Computed values

We ran optB88-vdW on the PdGa3(100) surface (space group Cmcm) (slab thickness = 8.5 Å) (remark: doubtful: it includes the strain energy of another functional's geometry) and found that its E_surf is 0.93 J/m². We ran optB88-vdW on the RbInP(010) surface (space group C2/m) (slab thickness = 6.2 Å) and found that its ionization potential is 2.98 eV. When Y substituting for V in ilmenite-type CuVO3 (space group R-3) (1 in 8) is calculated with r2SCAN+D3(BJ), the ΔE_sub is -1.20 eV. When Sb3AsN4O4 (space group P1) is calculated with r2SCAN, the isotropic aggregate V_S is 1.804 km s⁻¹ and the Debye temperature from elastic constants is 225.8 K. When HfZr2Au (space group P4/mmm) is calculated with r2SCAN, the volume is 21.2 Å^3/atom. We ran PET-OMAD-S (machine-learned potential) on KTlCl4 (space group I41/a) and found that its E_form is -1.17 eV/atom. When neutral V_Sn (site 6 of 6) in Sn6Ge5Si (space group P3m1) (36-atom supercell, elemental reference states) is calculated with PET-MAD-S 1.6 (machine-learned potential), the E_form is 1.08 eV. When a neutral Ni-on-Al antisite (next to 6 Ni) in Zr2PdNi3Al2 (space group P3m1) (32-atom cell) is calculated with optB88-vdW, the DOS within ~0.4 eV of E_F is 0.652 states/eV per atom. When Ga_Cd (site 3 of 4) in ordered Cd0.5Zn0.5Se0.875Te0.125 (space group P3m1) (1/12 substitution) is calculated with r2SCAN, the unit-cell parameter a is 4.175 angstrom, the lattice parameter c is 27.96 angstrom, the average bond length at the dopant site (4 nearest neighbors) is 2.636 angstrom and the volume change per atom is -0.172 %. When the Ta5Rh4Pd(110) surface (space group P4/mmm) (slab thickness = 8.0 Å) is calculated with HSE06, the workfunction is 4.36 eV. When the AgZn4(001) surface (space group Immm) (slab thickness = 13.6 Å) is calculated with PBEsol, the E_surf is 1.27 J/m². We ran SevenNet-0 (machine-learned potential) on Sb_Si in Hf3Si2 (space group P4/mbm) (1/12 substitution) and found that its ΔE_sub is 0.95 eV.